First-principles data

1. anatase TiO2 with 1 Sc for Ti and 1 V for Ti in 16 formula units, lowest arrangement found, stress-free, space group P1: DD-PBE0 on r2SCAN+rVV10 geometries (remark: not checked against measurements) calculated bandgap 3.33 eV
2. Al2O3 on cation-terminated In0.5Ga0.5As(001), Ga atom (bonded to 3 As at 2.39 to 2.42 Å; 3.1 Å from the defect's centre; 6.1 Å into the In0.5Ga0.5As from the interface) at an As vacancy (charge +1; 7.9 Å into the In0.5Ga0.5As from the interface) in a stack: PBEsol ΔSCF on HSE06 geometries (remark: atoms' shifts narrowly missed their lab check; one small model of the interface; the alloy is an ordered stand-in) Ga 2p core-level shift relative to the mean binding energy inside defect-free In0.5Ga0.5As 0.53 eV, gallium 2p chemical shift excluding final-state screening, referred to the average photoemission line inside the In0.5Ga0.5As without the defect 0.60 eV, contribution of final-state effects to the gallium 2p XPS peak shift from the mean position inside the In0.5Ga0.5As without the defect -0.07 eV
3. aqueous-phase Si–Cl cleavage through H3PO4 attack on a Si(SiH3)3–Cl cluster representing silicon after halogen etching, 3 extra explicit H2O, [etchant] = 1 M, associative pathway: LC-ωPBE-D3(BJ)/SMD//B3LYP-D4 (remark: this method missed its lab check; rough, as its top isn't a saddle) free energy of activation ΔG_act (25 °C, max. rise from reactants or any prior minimum) 73.4 kJ mol⁻¹, base-10 logarithm of the per-bond Eyring rate in s⁻¹ at 25 °C and an etchant concentration of 1 mol L⁻¹ -0.1
4. hydrogen ingress at the Al/Rh-terminated (110) face of RhAl, H coverage 1.3 atoms/nm², from the most stable surface site to the most stable subsurface site up to 2.15 Å deep, tunneling neglected: RPBE + harmonic transition-state theory on rescaled rev-vdW-DF2 geometries and vibrations (remark: not checked against measurements) log₁₀ k (T = 200 °C, k in s⁻¹) -0.1, log₁₀ k (T = 300 °C, k in s⁻¹) 2.2, log₁₀ k (T = 400 °C, k in s⁻¹) 3.9
5. oxygen vacancy with 2 incorporated hydrogen atoms near the interface of amorphous Al2O3 on amorphous InGaZnO4, in the amorphous Al2O3, 1.4 Å away from interface 2: DFT-HSE06 (remark: one site in one model; a nearby site is lower; a lower state of another sort isn't counted; a lower structure may be missing; the passivant doesn't stay bonded at the defect; includes a wider rearrangement of the stack; an unsure charge correction; not checked against measurements) dissociation energy into 2 separate interstitial H atoms 5.2 Å into amorphous Al2O3 (positive if bound), Fermi level at the valence band maximum of amorphous InGaZnO4 -0.21 eV, binding energy (positive if bound) relative to 2 separate atoms of interstitial H 5.2 Å into the amorphous Al2O3, Fermi level at mid-gap of amorphous InGaZnO4 -0.21 eV
6. H/AlN(0001), with the reaction site excluded from the H coverage, reaction H2(g) + Cl* → H* + HCl(g) (exchange with a surface group; the molecule's H atom bonds to the surface group's Cl atom, and the rest of the molecule stays on the surface) at a surface Al atom, 75% H coverage of the top-layer atoms, H bonded to a neighbouring Al, lateral cell area 1.00 nm²: rev-vdW-DF2//r2SCAN+rVV10 (remark: not checked against measurements) ΔE_rxn from the separated reactants to the separated products 1.54 eV
7. gaseous Ga(NEtMe)3, name: tris(ethylmethylamido)gallium: ωB97M-V without VV10//ωB97X-D3(BJ) (remark: not checked against measurements) orientationally averaged static electronic polarizability 25.1 Å3
8. Nb(CH3O)4(HCHO) + H2 abstraction channel of the gas-phase H + Nb(CH3O)5 reaction: PW6B95-D3(BJ)//ωB97X-D3(BJ) (remark: the same calculation in ωB97M-V missed its lab check on transition metals' reaction enthalpies) ΔHr(T = 298 K) -52.6 kJ mol⁻¹
9. clean (0001) facet of Ru, reaction EtSH → C2H5S* + H* (EtSH = ethanethiol), 1.01 nm² supercell: rev-vdW-DF2//r2SCAN+rVV10 (remark: not checked against measurements) ΔE_rxn (separated reactants → adsorbed products) -3.01 eV
10. stack of amorphous SiO2 between Ru(0001) electrodes with 1.1 extra O atoms/nm², interface ID: 2: DFT-PBEsol (remark: one small model of the interface; the same calculation in HSE06 failed its lab check) barrier for electron emission from the metal Fermi level to the oxide conduction band edge 2.64 eV
11. hexagonal ZrB2 in P6/mmm, no. 191, Al diffusing by the vacancy mechanism, occupying the Zr lattice site, associated with a missing Zr atom: RPBE on r2SCAN geometries (remark: not checked against measurements; activation energies built on it missed their lab check) barrier to migration parallel to the (001) plane 4.77 eV, Em (3D), upper bound 7.91 eV, peak energy of the highest impurity–vacancy exchange step, measured from the most strongly bound impurity–vacancy pair 1.00 eV
12. Si3N4/GaN structure with polar interfaces, Ga dangling bond (backed by three N) (charge +1; 1.1 Å into the GaN from the interface at the Ga face (0001) of GaN; nearest its centre are Ga at 0.0 Å, N at 1.9 Å and N at 1.9 Å) in a stack: PBEsol on HSE06 geometries (remark: atoms' shifts narrowly missed their lab check; one small model of the interface) defect-induced initial-state Ga 2p binding-energy shift for one atom 2.9 Å from the defect center (higher-valued of 2 site types at that distance) 0.55 eV, defect-induced initial-state ΔEB(Ga 2p) for one atom at a distance of 3.1 Å from the defect center 0.42 eV, initial-state Ga 2p BE shift due to the defect for the atom with the lower of 2 distinct values 3.2 Å from its center 0.36 eV, defect-induced initial-state Ga 2p binding-energy shift for one atom 3.2 Å from the defect center (higher-valued of 2 site types at that distance) 0.44 eV, average initial-state Ga 2p BE shift due to the defect for 3 atoms 3.3 Å from its center 0.38 eV, defect-induced initial-state ΔEB(N 1s) for one atom at a distance of 3.5 Å from the defect center 0.52 eV
13. a-In–Ga–Zn–O with cation ratio In:Ga:Zn = 1:3:6, O atom (bonded to 4 Zn at 1.91 to 2.21 Å), pristine, quenched model 1: HSE06 on r2SCAN geometries (remark: such values missed their lab check; a learned potential made the glass) ¹⁷O quadrupole coupling constant (C_Q) 3.27 MHz
14. Zr + Pb system (two neutral atoms in free space), most stable electronic state found: scalar-relativistic r2SCAN energy difference ΔE between the second-lowest and lowest electronic configurations found at a separation of 1.4 Å 0.24 eV, energy difference ΔE between the second-lowest and lowest electronic configurations found at a separation of 1.5 Å 0.31 eV, energy difference ΔE between the second-lowest and lowest electronic configurations found at a separation of 1.6 Å 0.75 eV, energy difference ΔE between the second-lowest and lowest electronic configurations found at a separation of 1.8 Å 0.68 eV, energy difference ΔE between the second-lowest and lowest electronic configurations found at a separation of 2 Å 0.03 eV, energy difference ΔE between the second-lowest and lowest electronic configurations found at a separation of 2.2 Å 0.10 eV
15. w-InN, Sb-for-In substitution (Sb_In), charge state +2, free-carrier scattering neglected, defect concentration 1 × 10²⁰ cm⁻³, directionally averaged: r2SCAN + T-matrix and Boltzmann transport (remark: this method missed its lab check on dopants that give free carriers; the defect's scattering is probably a little low) lattice thermal conductivity κL at 300 K for a boundary mean free path of 20 nm 10.8 W/mK, lattice thermal conductivity κL at 300 K for a boundary mean free path of 100 nm 26.3 W/mK, lattice thermal conductivity κL at 300 K for a boundary mean free path of 1000 nm 52.3 W/mK
16. the gas-phase dissociation TeH(CF3)⁺ → TeH + CF3⁺: ωB97M-V//ωB97X-D3(BJ) (remark: not checked against measurements) D(0 K) 1.88 eV
17. transition state in the aqueous cleavage of the Si-O bond of Si(CH3)3-OCH2CH3 by water, 3 further explicit waters, in pure water, direct path with no adduct; at this point: Si-O forms, Si-O breaks and 4 H transfers: B3LYP-D4/C-PCM distance between the central Si and the leaving O 2.063 angstrom, imaginary-mode frequency νi (magnitude) 346 cm^-1, silicon–oxygen separation along the forming bond 1.982 angstrom, ∠(incoming group···central atom–leaving group) 171 deg
18. gas-phase dissociation WOCl4(NHMe2)⁻ → WOCl4⁻ + HNMe2: ωB97M-V//ωB97X-D3(BJ) (remark: not checked against measurements) D(0 K) 0.76 eV
19. reaction RhF* + H* → Rh* + HF* on Rh(111): optB88-vdW//rev-vdW-DF2 (remark: this method puts whole depositions too far uphill) ΔEr (each adsorbed species calculated separately) 0.80 eV
20. α-quartz SiO2 in P3221, no. 154, H–P defect pair (H_i–P_Si), charge +1, spin 1/2, about C1 symmetry, nucleus: P with 3 O at 1.51 to 1.55 Å, part of the defect and with the most spin: DD-PBE0 on HSE06 geometries (remark: this charge is never the stable one) ∫(ρ↑ − ρ↓) dV over the atom's Voronoi cell 0.615 electrons
21. BO* dissociation to B* and O* on the Al/Ni-terminated NiAl(110) surface: RPBE//rev-vdW-DF2 (remark: not checked against measurements) ΔEr (each adsorbed species calculated separately) 0.88 eV
22. uncovered (111) face of aluminum, F atom (bonded to Al of the surface) of reacted WF6 (split into F5W (on Al) and F (on Al)), adsorbate coverage of 0.91 per nm²: r2SCAN ΔSCF on r2SCAN+rVV10 geometries (remark: not checked against measurements; other products may be lower) F 1s XPS chemical shift referenced to F bonded to W in the free WF6 molecule after addition of the adsorbate-free surface's work function -5.71 eV, F 1s CLS in the initial-state approximation, relative to F bonded to W in gas-phase WF6, after addition of the adsorbate-free slab's work function -3.60 eV, F 1s final-state shift (screening part only) vs. W-bonded F in WF6(g), after adding the adsorbate-free surface work function -2.11 eV
23. gas-phase ion-pair formation e⁻ + BH(NMe2)2 → B(NMe2)2⁺ + H⁻ + e⁻: CCSD(T)//ωB97X-D3(BJ) (remark: not checked against measurements) reaction threshold energy from thermochemistry at 0 K 8.71 eV
24. gas-phase dissociative electron attachment e⁻ + GeH(NMe2)2 → Ge(NMe2)2 + H⁻: r2SCAN-D4//ωB97X-D3(BJ) (remark: not checked against measurements) reaction threshold energy from thermochemistry at 0 K 0.76 eV
25. amorphous InGaZnO4 quenched at 3 K/ps, O atom (bonded to 2 In, 1 Ga and 1 Zn; 2.87 Å from the defect) at an O vacancy holding two H (charge 0; as two H on metals; the missing O was bonded to 2 In and 1 Ga; nearest metals Ga at 1.9 Å, In at 2.0 Å, In at 2.5 Å, Zn at 3.1 Å and Ga at 3.4 Å): DFT-r2SCAN (remark: not checked against measurements; a learned potential made the glass; with the core hole its sign may differ) initial-state chemical shift of the O 1s binding energy from its mean in the defect-free film 0.31 eV, initial-state O 1s core-level shift (CLS) from the same atom's binding energy in the pristine structure -0.05 eV
26. orthorhombic CoMo2B2 in Immm, no. 71, r2SCAN-optimized geometry with lattice parameters a < b < c: r2SCAN + spin-orbit coupling + Boltzmann transport with a constant relaxation time (remark: the same calculation in r2SCAN missed its lab check on Hall coefficients for a constant mean free path) weak-field ordinary Hall coefficient at 295 K with the magnetic field along the a axis 0.582 ×10⁻¹⁰ m³/C, ordinary Hall coefficient for B ∥ b and ωcτ ≪ 1 at 295 K (RH < 0 for electrons) -1.45 ×10⁻¹⁰ m³/C, RH (ordinary, B → 0, B ∥ c, T = 295 K, negative if electron-like) 1.46 ×10⁻¹⁰ m³/C, 295 K ordinary Hall coeff. (low field, avg. over directions, − for electrons, + for holes) 0.198 ×10⁻¹⁰ m³/C
27. the reaction Ta(CH3O)5(g) + 2 SiH3N(CH3)2(g) → TaSi2(s) + 2 CH3NCH2(g) + 5 CO(g) + 23/2 H2(g): RPBE//rev-vdW-DF2 (remark: this method missed its lab check, putting depositions too far uphill) reaction energy from total electronic energies 11.36 eV, ΔG_rxn (200 °C, each gas at 1 bar) -0.38 eV, ΔG_rxn (300 °C, each gas at 1 bar) -2.34 eV, ΔG_rxn (400 °C, each gas at 1 bar) -4.31 eV
28. gas-phase reaction GeF → Ge + F: ωB97M(2)//PBE0-D3(BJ) bond dissociation energy at 298 K (as an enthalpy) 506.5 kJ mol⁻¹
29. amorphous SiO2 (densified) containing one interstitial Al atom, charge state +3, EF at midgap, averaged over the lowest-energy site of each cell: PBEsol on r2SCAN geometries (remark: not checked against measurements; the glass is a bond-switching model) solution energy relative to bulk Al 2.97 eV, E_sol (ref. free Al atom) -0.84 eV
30. one boron atom incorporated on the titanium sublattice of C54-type TiSi2 at 1.0 Å below the silicon-terminated (111) face, off-site relaxation of B, indices for a cell with a < b < c: r2SCAN+rVV10 on rescaled rev-vdW-DF2 geometries (remark: the same calculation in rev-vdW-DF2 missed its lab check on pure metals; the clean surface is partly reconstructed; a host atom moved far off its site; reference state: metastable, as the impurity lies lower away from the site) impurity segregation energy, E(this site) − E(same site type 4.7 Å deep) -1.84 eV
31. aqueous cleavage of the Sn-O bond of Sn(OH)3-OZn(OH)(H2O)2 (a cluster model of an oxide of In, Ga, Zn or Sn, such as IGZO or ITO) by acid hydrolysis with H3O⁺, hydrolysis in 1 M etchant with 3 extra explicit solvent waters: LC-ωPBE-D3(BJ)/SMD//B3LYP-D4 (remark: this method missed its lab check; the metal has fewer neighbors than in many solids, so may react far more easily than its film; the metal may hold too few waters; ωB97M-V's barriers on metals are below measured ones; forms with a further bridge, which can be much lower, were left out) free energy of activation ΔG_act (25 °C, max. rise from reactants or any prior minimum) 73.1 kJ mol⁻¹, base-10 logarithm of the per-bond Eyring rate in s⁻¹ at 25 °C and an etchant concentration of 1 mol L⁻¹ 0.0
32. CH3 on CsCl-type RuSi(110) terminated by both Ru and Si: detailed balance with unit sticking on r2SCAN+rVV10//rev-vdW-DF2 (remark: the same calculation in rev-vdW-DF2 missed its lab check on binding energies) lg(k_des/s⁻¹) at T = 200 °C -1.0, lg(k_des/s⁻¹) at T = 300 °C 1.9, lg(k_des/s⁻¹) at T = 400 °C 3.9